Simulation summary

At the HSE06 hybrid DFT level, Zn on Al's site near the interface of amorphous Al2O3 on amorphous InGa3Zn2O8 (5.2 Å into the amorphous Al2O3 from interface 1, at a site bonded to 6 O) (remark: one site in one model) shows a net spin magnetic moment in charge state 0 of 1 Bohr magnetons, a shortest bond length of the Zn atom, to O, charge state 0 of 1.899 angstrom, an IAO charge of the Zn atom, charge state 0 of 1.59 e and a maximum on-site spin moment from Hirshfeld partitioning, on O, charge state 0 of 0.66 Bohr magnetons. According to HSE06 hybrid DFT, a near-interface Si vacancy bearing 3 H atoms in the HfO2/Si(001) stack (top interface HfO2/Si(001), no. 1, 3.1 Å on the Si side) (remark: one site in one model) has a net spin magnetic moment in charge state +1 of 0.00 Bohr magnetons. At the HSE06+D3(BJ) level, an S vacancy with added H near the interface of amorphous Al2O3 on monolayer MoS2 (z = 1.5 Å into the MoS2 monolayer, with z = 0 at interface 1) (remark: one site in one model; the passivant doesn't stay bonded at the defect; its depth differs with its charge) shows a net spin magnetic moment in charge state +1 of 0.00 Bohr magnetons, a shortest bond length of the H atom, to O, charge state +1 of 0.965 angstrom and an IAO charge of the H atom, charge state +1 of 0.42 e. At the HSE06 hybrid DFT level, V_O defect in the interface region of a-La2O3 on a-SiO2 (a-La2O3 side, 4.9 Å from interface 2, site with 4 La nearest neighbors) (remark: one site in one model) shows a net spin magnetic moment in charge state 0 of 0.00 Bohr magnetons and a smallest La-La interatomic distance across the vacant site (charge state 0) of 3.63 angstrom. At the HSE06 hybrid DFT level, a Si dangling bond (backed by two C and one N) with added SH near the interface of nitrided SiO2 on 4H-SiC(11-20) (depth 0.7 Å in 4H-SiC, interface 1) (remark: one site in one model; its depth differs with its charge) shows a net spin magnetic moment in charge state 0 of 0.00 Bohr magnetons. According to RPBE-D3(0) on r2SCAN+rVV10 geometries, one Ar atom on free-standing graphene with a four-atom hole (one C and its three neighbours) (translocation transition state) has a total magnetization of 1.89 Bohr magnetons. According to HSE06 hybrid DFT, an O monovacancy next to 2 La substituted for 2 Hf near the interface of amorphous SiO2 capped with amorphous HfO2 (1.2 angstroms inside the HfO2 (amorphous) from interface 1) (remark: one site in one model) has a net spin magnetic moment in charge state -1 of 1 Bohr magnetons and a maximum on-site spin moment from Hirshfeld partitioning, on La, charge state -1 of 0.33 Bohr magnetons. According to rev-vdW-DF2 on r2SCAN+rVV10 geometries, single P atom on free-standing 1L h-BN with a single B vacancy rimmed by 3 substitutional O atoms (at its landing spot on the sheet) has a total magnetization of 3 Bohr magnetons. According to HSE06 hybrid DFT, a regular Si-Si bond with added NH near the interface of SiO2 on Si0.5Ge0.5(001) strained to Si (1.6 angstroms inside the Si0.5Ge0.5 from interface 1) (remark: one site in one model) has a net spin magnetic moment in charge state 0 of 0.00 Bohr magnetons. At the HSE06 hybrid DFT level, a near-interface V_Ga at HfO2/GaAs(110) (distance 5.0 Å into GaAs from interface 2, (110) lower face of GaAs meeting HfO2, site coordinated by 4 As) (remark: one site in one model; the defect moves or rebonds away from this site) shows a net spin magnetic moment in charge state +2 of 1 Bohr magnetons, a smallest As-As interatomic distance across the vacant site (charge state +2) of 2.49 angstrom and a maximum on-site spin moment from Hirshfeld partitioning, on Ga, charge state +2 of 0.33 Bohr magnetons. According to HSE06 hybrid DFT, P substituting for the Ge atom at a dangling-bond site (three Ge back bonds) near the GeO2/Ge(001) interface (located in Ge, interface 1 at a distance of 0.8 Å) (remark: one site in one model) has a net spin magnetic moment in charge state 0 of 0.00 Bohr magnetons, a shortest bond length of the P atom, to Ge, charge state 0 of 2.332 angstrom and an IAO charge of the P atom, charge state 0 of -0.16 e. According to HSE06 hybrid DFT, substitutional Sn_Si near the interface of Si4O5N2 with an Si(001) substrate (a-Si4O5N2 side, 1.2 Å from interface 2, local coordination 1 N + 3 O) (remark: one site in one model) has a net spin magnetic moment in charge state -1 of 1 Bohr magnetons, a shortest bond length of the Sn atom, to O, charge state -1 of 1.992 angstrom, an IAO charge of the Sn atom, charge state -1 of 1.30 e and a maximum on-site spin moment from Hirshfeld partitioning, on Sn, charge state -1 of 0.51 Bohr magnetons. At the HSE06 hybrid DFT level, vacant N site near the boundary between Al2SiO5 and GaN(0001) (6.1 Å into GaN from interface 2, N-face GaN (000-1) / Al2SiO5, 4-fold Ga coordination) (remark: one site in one model) shows a net spin magnetic moment in charge state +1 of 0.00 Bohr magnetons and a smallest Ga-Ga interatomic distance across the vacant site (charge state +1) of 3.03 angstrom. According to HSE06 hybrid DFT, O_i point defect near the interface of a-ZrO2 on a-Al2O3 (5.1 Å inside a-Al2O3 from interface 2, coordinated by 2 O (q = +2) or 3 Al (q = -2)) (remark: one site in one model; the defect moves or rebonds away from this site) has a net spin magnetic moment in charge state -2 of 0.00 Bohr magnetons, a shortest bond length of the O atom, to Al, charge state -2 of 1.789 angstrom and an IAO charge of the O atom, charge state -2 of -0.89 e. At the HSE06 hybrid DFT level, an O vacancy near the interface of a HfO2 and SiO2 bilayer on Si(001), HfO2 outermost (1.7 Å deep in a-SiO2 beyond interface no. 3 (second interface of SiO2 with HfO2), site bound to 2 Si) (remark: one site in one model) shows a net spin magnetic moment in charge state 0 of 0.00 Bohr magnetons and a smallest Si-Si interatomic distance across the vacant site (charge state 0) of 2.49 angstrom. According to HSE06 hybrid DFT, an As dangling bond (backed by two Ga and one In) with S in place of the As near the interface of Al2O3 on In0.5Ga0.5As(110) (depth 0.6 Å in In0.5Ga0.5As from interface 1, upper In0.5Ga0.5As(110)/Al2O3 interface) (remark: one site in one model) has a net spin magnetic moment in charge state 0 of 0.00 Bohr magnetons, a shortest bond length of the S atom, to Ga, charge state 0 of 2.279 angstrom and an IAO charge of the S atom, charge state 0 of -0.38 e.